DFT results

Within r²SCAN, Ti₃CoBe₈ in R3m is found to have a Bader partial charge averaged over Ti sites of 1.08 e and a Bader partial charge averaged over Co sites of -1.11 e. Within r²SCAN+rVV10, Cs₃Br₃F in C2/m is found to have an average volume per atom of 39.5 Å3/atom. La₂ScAlO₆ in P2₁/c was studied in r²SCAN, where its Pugh ratio (K/G) equals 1.84, its longitudinal sound velocity equals 7.09 km s⁻¹, its speed of sound (transverse waves) equals 3.98 km s⁻¹, its average elastic wave velocity vm equals 4.43 km s⁻¹, its Debye temperature (ΘD) equals 575 K and its theoretical minimum κL equals 1.6 W/(m·K). Within r²SCAN, SrCaPdAu in F4̄3m is found to have a density of states at the Fermi level with spin-orbit coupling of 0.55 per eV per atom. Gd3ScO6 in Cmc21 was studied in r²SCAN, where its rate of change of the band gap with pressure equals -4.1 meV/GPa, its calculated volume deformation potential of the band gap aV equals 0.58 eV, its calculated derivative of the smallest direct gap with respect to ln V equals 0.61 eV, its d ln M/d ln V equals 0.02 and its bulk modulus of elasticity equals 141 GPa. Within r²SCAN, Ca₃Au₅ in P6̄2m is found to have an interband ε2 at 0.5 eV of 42, an interband ε2 at 0.75 eV of 22, an interband ε2 at 1 eV of 19, an interband ε2 at 1.25 eV of 27, an interband ε2 at 1.5 eV of 23 and an interband ε2 at 2 eV of 11. FeSn(BO₃)₂ in P1̄ was studied in r²SCAN+U, where its effective mass of electrons equals 0.64 mₑ. Within r²SCAN+rVV10, the Mössbauer hyperfine parameters of 151Eu in Eu₂SI₂ in R3̄m is found to have a Eu isomer shift relative to EuF₃ of -11.7 mm/s, a signed quadrupole coupling constant (QCC) of Eu of 0.42 mm/s, a zz component of the Eu electric-field-gradient tensor in its principal axis system of 0.33 ×10²¹ V/m² and an electric field gradient asymmetry η at the europium nucleus of 0.00.